DFT-r2SCAN predicts that the Zr(Ga)–O(i) pair in beta-Ga2O3 (q = +1, sites: Ga (6 O at 1.94–2.07 Å) and O (3 Ga at 1.84–1.94 Å)) (remark: such values missed their lab check) has an initial-state O 1s BE shift vs. pristine bulk (one atom at 2.9 Å from the defect center, lower-valued of 2 distinct environments there) of 0.28 eV, an O 1s BE shift vs. defect-free bulk in the initial-state approximation (single atom 2.9 Å from the defect centre, higher-valued of 2 environments at this distance) of 0.59 eV, an initial-state ΔBE(O 1s) vs. defect-free crystal (single atom at r = 3.1 Å from defect center) of 0.40 eV, an initial-state O 1s BE shift vs. pristine bulk (one atom at 3.7 Å from the defect center, lower-valued of 2 distinct environments there) of 0.25 eV, an O 1s BE shift vs. defect-free bulk in the initial-state approximation (single atom 3.7 Å from the defect centre, higher-valued of 2 environments at this distance) of 0.40 eV and an initial-state ΔBE(O 1s) vs. defect-free crystal (single atom at r = 4.8 Å from defect center) of 0.48 eV.

DFT-r2SCAN predicts that the Al(Hf)–La(Zr) pair in ordered Hf0.5Zr0.5O2 (space group Pc) (-2 charge state, polar o-phase, Hf and Zr ordered on alternate (001) planes) (remark: such values missed their lab check) has an initial-state ΔBE(O 1s) vs. defect-free crystal (single atom at r = 1.1 Å from defect center) of -0.80 eV, an initial-state ΔBE(O 1s) vs. defect-free crystal (single atom at r = 1.7 Å from defect center) of -0.23 eV, an initial-state ΔBE(O 1s) vs. defect-free crystal (single atom at r = 2.6 Å from defect center) of -0.63 eV, an initial-state ΔBE(O 1s) vs. defect-free crystal (single atom at r = 2.8 Å from defect center) of -0.46 eV, an initial-state ΔBE(O 1s) vs. defect-free crystal (single atom at r = 3.0 Å from defect center) of -0.67 eV and an initial-state O 1s BE shift vs. pristine bulk (one atom at 3.1 Å from the defect center, lower-valued of 2 distinct environments there) of -0.74 eV.

DFT-r2SCAN predicts that the Ga(Zr)–F(i) pair in m-ZrO2 (0 charge state, on the oxygen site with 3 zirconium neighbors between 2.05 and 2.16 Å) (remark: such values missed their lab check) has an initial-state ΔBE(O 1s) vs. defect-free crystal (single atom at r = 3.1 Å from defect center) of 2.92 eV, an initial-state O 1s BE shift vs. pristine bulk (one atom at 3.2 Å from the defect center, lower-valued of 2 distinct environments there) of -0.14 eV, an O 1s BE shift vs. defect-free bulk in the initial-state approximation (single atom 3.2 Å from the defect centre, higher-valued of 2 environments at this distance) of -0.03 eV, an initial-state ΔBE(O 1s) vs. defect-free crystal (single atom at r = 3.5 Å from defect center) of 0.19 eV, an initial-state ΔBE(O 1s) vs. defect-free crystal (single atom at r = 3.8 Å from defect center) of 0.08 eV and an initial-state ΔBE(O 1s) vs. defect-free crystal (single atom at r = 3.9 Å from defect center) of -0.36 eV.

DFT-r2SCAN predicts that Mg on Hf's site next to W on Hf's site in monoclinic HfO2 (space group P21/c) (charge 0) (remark: such values missed their lab check) has an initial-state ΔBE(O 1s) vs. defect-free crystal (single atom at r = 3.0 Å from defect center) of -0.36 eV, an initial-state ΔBE(O 1s) vs. defect-free crystal (single atom at r = 3.1 Å from defect center) of 0.45 eV, an initial-state ΔBE(O 1s) vs. defect-free crystal (single atom at r = 3.3 Å from defect center) of 0.52 eV, an initial-state ΔBE(O 1s) vs. defect-free crystal (single atom at r = 3.4 Å from defect center) of -0.50 eV, an initial-state ΔBE(O 1s) vs. defect-free crystal (single atom at r = 3.8 Å from defect center) of 0.43 eV and an initial-state ΔBE(O 1s) vs. defect-free crystal (single atom at r = 3.9 Å from defect center) of -0.55 eV.

DFT-r2SCAN predicts that the La(Zr)–P(Si) pair in tetragonal ZrSiO4 (space group I41/amd) (q = 0) (remark: such values missed their lab check) has an initial-state EB(defective) − EB(pristine) for O 1s, averaged over 2 atoms 4.5 Å from the defect center of 0.06 eV and an initial-state ΔBE(Si 2p) vs. defect-free crystal (single atom at r = 4.6 Å from defect center) of -0.25 eV.

DFT-r2SCAN predicts that the Al(Ge)–V(O) pair in quartz-type GeO2 (q = +1) (remark: such values missed their lab check) has an O 1s BE shift vs. defect-free bulk in the initial-state approximation (single atom 3.2 Å from the defect centre, higher-valued of 2 environments at this distance) of 0.90 eV, an initial-state ΔBE(O 1s) vs. defect-free crystal (single atom at r = 3.5 Å from defect center) of 0.35 eV, an initial-state ΔBE(Ge 2p) vs. defect-free crystal (single atom at r = 3.6 Å from defect center) of 0.03 eV, an initial-state ΔBE(Ge 2p) vs. defect-free crystal (single atom at r = 3.9 Å from defect center) of 1.18 eV, an initial-state ΔBE(Ge 2p) vs. defect-free crystal (single atom at r = 4.2 Å from defect center) of 0.03 eV and an initial-state ΔBE(O 1s) vs. defect-free crystal (single atom at r = 4.3 Å from defect center) of 2.01 eV.

DFT-r2SCAN predicts that the Ca(Al)–Cl(O) pair in alpha-Al2O3 (q = 0) (remark: such values missed their lab check) has an initial-state ΔBE(O 1s) vs. defect-free crystal (single atom at r = 4.0 Å from defect center) of 0.13 eV, an initial-state ΔBE(O 1s) vs. defect-free crystal (single atom at r = 4.3 Å from defect center) of -0.34 eV, an initial-state ΔBE(O 1s) vs. defect-free crystal (single atom at r = 4.8 Å from defect center) of 0.31 eV and an initial-state ΔBE(O 1s) vs. defect-free crystal (single atom at r = 5.1 Å from defect center) of -0.42 eV.

DFT-r2SCAN predicts that B on Mg's site next to a vacancy of Mg in MgO (space group Fm-3m) (charge -1) (remark: such values missed their lab check) has an initial-state EB(defective) − EB(pristine) for O 1s, averaged over 2 atoms 1.3 Å from the defect center of 0.85 eV, an initial-state ΔBE(O 1s) vs. defect-free crystal (single atom at r = 2.0 Å from defect center) of 1.16 eV, an initial-state O 1s BE shift vs. pristine bulk (one atom at 2.7 Å from the defect center, lower-valued of 2 distinct environments there) of -1.15 eV, an O 1s BE shift vs. defect-free bulk in the initial-state approximation (single atom 2.7 Å from the defect centre, higher-valued of 2 environments at this distance) of -0.99 eV, an initial-state ΔBE(O 1s) vs. defect-free crystal (single atom at r = 2.9 Å from defect center) of -1.19 eV and an initial-state EB(defective) − EB(pristine) for O 1s, averaged over 2 atoms 3.3 Å from the defect center of -1.10 eV.